{"formula": "BaLu2O4(4 1 0) slab", "sg": "Pnma", "xc": "r2SCAN+rVV10", "surface energy [J/m2]": 1.45}
{"formula": "TaAu2(21-30) slab", "sg": "P6/mmm", "xc": "r2SCAN", "surface energy [J/m2]": 1.78}
{"formula": "Ca6ZrO8(1 0 0) slab", "sg": "Fm-3m", "xc": "r2SCAN", "surface energy [J/m2]": 0.83}
{"formula": "LaAu(0 0 1) slab", "sg": "Pnma", "xc": "r2SCAN", "surface energy [J/m2]": 0.92}
{"formula": "MgTe6O13(3-1-21) slab", "sg": "R-3", "xc": "r2SCAN", "surface energy [J/m2]": 0.39}
{"formula": "Zr2MnFe3(10-12) slab", "sg": "P6_3/mmc", "xc": "r2SCAN", "surface energy [J/m2]": 2.35}
{"formula": "CuZn2AlS4(1 0 2) slab", "sg": "I-42m", "xc": "r2SCAN", "surface energy [J/m2]": 0.64}
{"formula": "CaAs2(2 1 0) slab", "sg": "Pna2_1", "xc": "r2SCAN", "surface energy [J/m2]": 0.32}
{"formula": "YMoF6", "sg": "R-3", "case": "(02-21) surface", "xc": "r2SCAN", "remark": "may be polar", "surface energy [J/m2]": 0.87}
{"formula": "ZrTa2C3(0 1 0) slab", "sg": "Immm", "xc": "r2SCAN", "surface energy [J/m2]": 1.70}
{"formula": "SmMn7O12", "sg": "Im-3", "case": "(110) surface", "xc": "r2SCAN", "surface energy [J/m2]": 1.16}
{"formula": "Ga2SbP(1 1 0) slab", "sg": "I-42d", "xc": "r2SCAN+rVV10", "surface energy [J/m2]": 0.82}